Simulation summary

## TiO2 with a rutile-type crystal structure, (001)-oriented film strained by 50% of its lattice mismatch with IrO2, P42/mnm phase
r2SCAN+rVV10 results
remark: not checked against measurements
strain energy with respect to the stress-free structure: 11.0 meV per formula unit
average in-plane stress (tensile positive): -4.9 GPa
biaxial strain (positive = tensile): -1.20 %

## aqueous cleavage of the Si-O bond of C8H24O4Si4 (SMILES C[Si]1(C)O[Si](C)(C)O[Si:1](C)(C)[O:2][Si](C)(C)O1, between its mapped atoms) by OH⁻, associative attack at 1 molar etchant, with 3 more water molecules included explicitly
ωB97M-V/SMD//B3LYP-D4 results
remark: this method missed its lab check
Gibbs free energy of the reactant complex relative to the separated reactants at 25 °C: 32.9 kJ/mol
G(TS1) − G(separated reactants) for Si–O formation at 25 °C: 72.6 kJ/mol
ΔG_IM relative to the sum of the isolated reactants (adduct intermediate, T = 25 °C): 61.6 kJ/mol
ΔG(isolated reactants → transition state 2) for cleavage of the Si–O bond at 25 °C: 83.0 kJ/mol
G(product complex) − G(separated reactants) at 25 °C: 16.6 kJ/mol

## amorphous Ga-Zn oxide (Ga:Zn = 5:1), O atom (bonded to 3 Ga and 1 Zn at 1.86 to 2.08 Å), defect-free, quenched sample 2
LAK on r2SCAN geometries results
remark: such values missed their lab check; a learned potential made the glass
C_Q(¹⁷O): -1.23 MHz

## reaction SiHI2* → SiHI* + I* on Si-terminated ZrSi2(021) (axes c < a < b)
optB88-vdW//rev-vdW-DF2 results
remark: not checked against measurements
energy of reaction with all species adsorbed separately: -0.81 eV

## a-InGaZnO4 functionalized with OH at 6.9 groups/nm², surface Ga atom (bonded to 4 O, and to F of the adsorbate; 1.8 Å below the adsorbate-free surface's top heavy atom) beside reacted NF3 (split into FNO (with O from the slab, with no bond to the surface), F (on Ga and Zn) and F (on Ga)), θ = 0.86 nm⁻²
PBEsol ΔSCF on r2SCAN+rVV10 geometries results
remark: its lab check passed, but had no case like this; one small patch, and a learned potential made the glass; the surface is metastable, as it has a lower form; other products may be lower
E_B(Ga 2p3/2) − E_B(substrate Ga 2p3/2): 0.90 eV

## Mo(CO)3 adsorbate on Mo(110)
rev-vdW-DF2 results
shortest adsorbate-surface Mo-Mo bond length: 2.57 angstrom
nearest-neighbour C_ads–Mo_surf distance: 2.03 angstrom
nearest-neighbour O_ads–Mo_surf distance: 2.09 angstrom
d_max(Mo-C) within the adsorbate: 2.48 angstrom
d_max(C-O) within the adsorbate: 1.34 angstrom
Mo-O bond length of the adsorbed species: 2.11 angstrom

## Si dangling bond with mixed back-bonding (two O, one Si) near SiO2-covered Si(111), 1.4 Å into the amorphous SiO2 from interface 1, total charge +1, reaction: Si-H + H on an anion → bare Si + H2
r²SCAN results
remark: one path at one site in one model; the same calculation in HSE06 missed its lab check
activation energy of the reverse reaction: 0.51 eV

## gaseous SbCl2(OEt), name: dichloro(ethoxo)antimony
PBE0-D3(BJ)//ωB97X-D3(BJ) results
remark: not checked against measurements; the ion is at best metastable
AIE: 9.50 eV

## an adlayer of CHC on Si-terminated NbSi2(10-12), 1.53 nm² cell
optB88-vdW//rev-vdW-DF2 results
remark: not checked against measurements; the surface itself rearranges; lies above a mixture of thinner and denser layers in rev-vdW-DF2
average formation energy per adsorbate at a coverage of 9.8 nm⁻², relative to gas-phase CH4 and H2: 3.15 eV

## clean (0001) facet of Ru, reaction C6H13S* + H2 → HexSH + H* at a full inhibitor layer of hexanethiol (bound by HexSH → C6H13S* + ½ H2; 5.7 per nm²), 1.57 nm² supercell, gas pressure 10 Pa
transition-state theory on optB88-vdW//r2SCAN+rVV10 results
remark: r2SCAN+rVV10 missed its lab check on layers' densities and losses
Arrhenius activation energy for desorption of the gaseous product at 250 °C: 1.35 eV
lg(k_des/s⁻¹) for gaseous product desorption, T = 250 °C: 6.5

## complex of one oxygen vacancy and 2 hydrogen atoms near the a-HfO2/a-InGaZn4O7 interface, 1.8 Å from interface 1 on the amorphous HfO2 side
HISS results
remark: one site in one model; the defect moves or rebonds away from this site; a lower structure may be missing; not checked against measurements
total detachment energy of 2 H to free atoms at unchanged charge state +2: 3.91 eV

## 4H-SiC, Fe interstitial defect (Fe_i), 4H polytype, -2 charge state, defect concentration 1×10²⁰ cm⁻³, free-carrier scattering neglected
HSE06 (partly with r2SCAN force constants) + T-matrix and Boltzmann transport results
remark: the same calculation in r2SCAN missed its lab check on dopants that give free carriers; the defect's scattering is probably a little low; from a small supercell, whose images affect the defect strongly
average phonon-defect scattering rate at 2 THz due to force-constant changes only: 0.094 ns⁻¹
average phonon-defect scattering rate at 3 THz due to force-constant changes only: 0.47 ns⁻¹
average phonon-defect scattering rate at 4 THz due to force-constant changes only: 1.4 ns⁻¹
average phonon-defect scattering rate at 6 THz due to force-constant changes only: 6.8 ns⁻¹
average phonon-defect scattering rate at 8 THz due to force-constant changes only: 50 ns⁻¹
average phonon-defect scattering rate at 12 THz due to force-constant changes only: 72 ns⁻¹

## atomic H adsorbed on Rh(211) precovered with 2.2 (Cp) per nm², 1.78 nm² cell
optB88-vdW//rev-vdW-DF2 results
remark: the same calculation in rev-vdW-DF2 missed its lab check on clean surfaces; the clean surface's cell may differ in width
change in adsorption energy relative to the clean surface (positive = weaker binding): 0.09 eV

## beta-Si3N4 [P63/m], P on Si's site, charge -1, P relaxed off the site, like an interstitial beside a vacancy, no free-carrier scattering, 1e20 defects/cm³, averaged over directions
HSE06 (partly with r2SCAN force constants) + T-matrix and Boltzmann transport results
remark: the same calculation in r2SCAN missed its lab check on dopants that give free carriers; the defect's scattering is probably a little low; this method makes the pure crystal's conductivity far too high
increase in thermal resistivity at 300 K: 4.0 m K/kW

## Hf(NMe2)4 adsorbed on hydroxylated anatase TiO2(001), with 4.7 terminal OH per nm², coverage 0.78 per nm², reacted: HfC8H25N4 (with H from the surface, on O and Ti)
RPBE-D3//r2SCAN+rVV10 results
remark: not checked against measurements; the real surface's reconstruction is left out; other products may be lower
E_ads for reactive adsorption from the gas phase (negative if exothermic): -2.24 eV

## CoSi [P2_13], freestanding NW (wire axis ∥ [100], D = 1.08 nm), 38-atom Co19Si19 repeat unit
PBEsol on rescaled r2SCAN geometries results
remark: not checked against measurements
excess energy with respect to bulk at 0 K: 0.627 eV/atom
(E − E_bulk)/A at 0 K (A the nominal surface area): 2.57 J/m^2

## bare, unpassivated NiSi(010) (space group No. 62, Pnma setting, b shortest), intact adsorbed SiH(NMe2)3, θ = 0.89 nm⁻²
r2SCAN on r2SCAN+rVV10 geometries results
remark: the thin slab distorts; the surface is metastable, as it has a lower form; at best metastable, as a reacted form is lower
adsorbate-modified work function: 3.33 eV

## bare m-HfO2(001) surface, surface O atom (bonded to H and 2 Hf; donating an H bond to Br; 0.1 Å above the adsorbate-free surface's top heavy atom) beside reacted HBr (split into Br (on Hf) and H (on O)), θ = 0.95 nm⁻²
r2SCAN+rVV10 results
remark: the surface is metastable, as it has a lower form; other products may be lower
interatomic distance between bonded O and H atoms: 0.97 angstrom
shortest O–Hf bond length: 2.08 angstrom
maximum bond distance r_max(O–Hf): 2.16 angstrom
H···acceptor distance of the hydrogen bond donated to Br: 2.49 angstrom

## Ta3 on θ-TaN(0001) terminated by a full NH layer in place of the next N, lowest-energy isomer located, incl. any surface reaction
GGA-PBEsol results
remark: it reacts with the surface, and a lower structure may well be missing; an idealized termination
r_min(Ta-Ta) within the cluster: 2.79 angstrom
shortest interatomic distance to H in the surface: 1.82 angstrom
Bader charge transfer from the cluster to the support (positive when the cluster loses electrons): 5.61 e
Σm_Hirshfeld over the cluster atoms (spin only): 0.5 μ_B
adhesion energy from a single-point free-cluster reference at the supported geometry (positive if bound): 18.17 eV

## amorphous mixed oxide of indium, gallium and zinc in the atomic proportions 4:2:3, O atom (neighbours Ga at 2.05 Å (which has 5 O), In at 2.08 Å (5 O), In at 2.14 Å (4 O); 2.84 Å from the defect) at an O vacancy (charge +1; the missing O was bonded to 3 In; nearest metals In at 1.9 Å, In at 2.2 Å, In at 2.3 Å, Ga at 3.0 Å and Zn at 3.1 Å)
LAK on r2SCAN geometries results
remark: a learned potential made the glass; it may ionize in a larger cell; this form is never the stable one in HSE06
spin-up minus spin-down s-electron count in the atomic PAW sphere: 0.005 electrons
on-site p spin magnetisation within the PAW radius: 0.057 electrons

## monoclinic (P21/c) HfO2 with Al on 6.25% of the cation sites and compensating vacancies on 1.56% of the O sites, clamped to the polar phase's (001) plane at 0% biaxial strain, in its own lowest orientation, one quasi-random Hf30Al2O63 cell
r2SCAN+rVV10 results
volume per cation: 33.81 Å^3
mean in-plane stress (tensile positive): 0.0 GPa

## aqueous-phase Ge–H scission of GeF3-H by HF, associative attack at 1 molar etchant, with 3 more water molecules included explicitly
ωB97M-V/SMD//B3LYP-D4 results
remark: this method missed its lab check; no saddle was found, so a constrained structure stands in for it
electronic energy of TS1 (Ge–O bond formation) relative to the isolated reactants: -12.9 kJ/mol

## bare TiN(100), (2,4-dimethylpentadienyl)(ethylcyclopentadienyl)ruthenium adsorbed on a full inhibitor layer of butanal (bound by butanal → C4H7O* + ½ H2; 5.6 per nm²), less one molecule per cell,, 1.78 nm² cell
r2SCAN+rVV10 results
shortest H···H distance between the molecule and an inhibitor: 2.15 angstrom
height of the precursor Ru atom above the topmost heavy atom of the undisturbed layer: 1.0 angstrom
net Bader charge of the adsorbed molecule: 0.02 e

## free-standing (101) slab of tetragonal (P42/nmc) Hf0.5Zr0.5O2 with 6 cation layers, indexed on a 3.6 × 3.6 × 5.2 Å cell, Hf and Zr in alternate planes, bare, doped with 2 Y for Hf and 1 O vacancy per 45 Å² cell, dopants in the middle layers
one-shot HSE06 on r2SCAN+rVV10 orbitals and geometries results
remark: not checked against measurements; the doped film is only metastable
dopant formation energy with bixbyite Y2O3 as source and monoclinic HfO2 as sink: -0.228 eV per Y